Computed values

compound & case & functional & remark & result \\
\hline
amorphous InGaZnO_x (In/Ga/Zn molar ratio 2/3/1) & O atom (neighbours Ga at 1.84 Å (which has 3 O), Ga at 1.88 Å (4 O), In at 2.48 Å (6 O); 3.01 Å from the defect) at an O vacancy (charge +1; the missing O was bonded to 1 In and 2 Ga; nearest metals Ga at 1.8 Å, In at 2.3 Å, Ga at 2.6 Å, Ga at 3.4 Å and Ga at 3.8 Å) & r2SCAN meta-GGA & a learned potential made the glass; this form is never the stable one in HSE06 & spin-up minus spin-down s-electron count in the atomic PAW sphere 0.005 electrons; p-projected spin density integrated over the atomic PAW sphere 0.063 electrons \\
non-polar orthorhombic Hf$_{0.5}$Zr$_{0.5}$O$_2$ (space group Pbcn) doped with 6.25 cat.% Ce & coherent with the (001) plane of the polar phase at -3% biaxial strain, in its own most stable orientation, one SQS supercell (Hf$_{15}$Zr$_{15}$Ce$_2$O$_{64}$) & DFT (PBEsol) & not checked against measurements & relative energy with respect to the ferroelectric Pca2_1 film 22.9 meV per formula unit \\
clean (110) facet of Mo & reaction [C4H7O]* + Mo(CO)6 → [C4H7O]Mo(CO)5* + CO at a full inhibitor layer of butanal (bound by butanal → C4H7O* + ½ H2; 5.9 per nm²), cell footprint 1.54 nm², gas pressure set to 10 Pa & transition-state theory on optB88-vdW//r2SCAN+rVV10 & not checked against measurements; from a constrained structure, not a true saddle; the final products' energy is unknown; with estimated vibrations & log10 of the site-normalized net reaction rate in s⁻¹ at 150 °C, with competing channels neglected -42.6; log10 of the site-normalized net reaction rate in s⁻¹ at 250 °C, with competing channels neglected -35.1; log10 of the site-normalized net reaction rate in s⁻¹ at 350 °C, with competing channels neglected -30.0 \\
amorphous indium zinc oxide with an atomic In:Zn ratio of 1:5 & O atom (bonded to 1 In and 3 Zn; 3.92 Å from the defect) at interstitial H (charge -1; as H on metal; nearest metals Zn at 1.6 Å, Zn at 1.9 Å, Zn at 2.4 Å, Zn at 2.4 Å and Zn at 2.9 Å) & HSE06 on r2SCAN geometries & such values missed their lab check; a learned potential made the glass; usually not the lowest form at this charge; the sign means little, as η is near 1 & C_Q(¹⁷O) -1.41 MHz \\